DFT results

Q: What does PBE0 give for an oxygen vacancy adjacent to a phosphorus-for-silicon substitution (V(O)–P(Si)) in hafnon (HfO₄Si)?
A: The pairing energy for P(Si) (q = +1) + V(O) (q = +2) ⇌ (P(Si)–V(O)) (q = +3) (> 0 is attractive) is -0.89 eV, the pairing energy for P(Si) (q = +1) + V(O) (q = 0) ⇌ (P(Si)–V(O)) (q = +1) (> 0 is attractive) is 1.09 eV, the pairing energy for P(Si) (q = -1) + V(O) (q = 0) ⇌ (P(Si)–V(O)) (q = -1) (> 0 is attractive) is 1.05 eV and the pairing energy for P(Si) (q = -1) + V(O) (q = -2) ⇌ (P(Si)–V(O)) (q = -3) (> 0 is attractive) is 1.98 eV.

Task: estimate the r2SCAN with HSE06 band edges result for a nickel-for-lithium substitution (Ni(Li)) in Li₃O₄Sb (P2/c) (Wyckoff site 2e at 0, 0.65, 0.25, growth conditions giving the lowest defect formation energy) (remark: further charges may be stable).
Answer: formation energy (E_F = E_g/2) -0.11 eV

Q: What does r2SCAN+rVV10 with HSE06 band edges give for tellurium on the cadmium site (Te(Cd)) in Cd₄Se₃Te (P-43m) (in the growth environment that most promotes this defect)?
A: The formation energy (E_F = E_g/2) is 1.65 eV.

Q: What does HSE06 give for the (10-10) surface of RbCd(CO3)F (P-6m2) (ending in Rb over 2 O, from the bulk band edges)?
A: The conduction band minimum below the vacuum level is 1.1 eV.

Q: What does r2SCAN with HSE06 band edges give for a nitrogen-for-oxygen substitution (N(O)) in scheelite-type BaO₄W (I4₁/a)?
A: The PL FWHM (300 K, electron capture, initial charge 0) is 0.63 eV.

Q: What does r2SCAN give for HfIrMgRh(100) surface (F-43m) (MgHf termination above RhIr)?
A: The work function Φ is 3.8 eV.

Q: What does HSE06 give for the (001) surface of Sr2SnVO6 (P21/c) (ending in 2 O over SnV, from the bulk band edges)?
A: The ionization potential is 5.9 eV.

Q: What does r2SCAN+rVV10 with HSE06 band edges give for a bromine-for-selenium substitution (Br(Se)) in CuP₂Se (Pbca) (in the growth environment that most promotes this defect) (remark: further charges may be stable)?
A: The formation energy (charge -1, Fermi level at VBM) is 2.07 eV.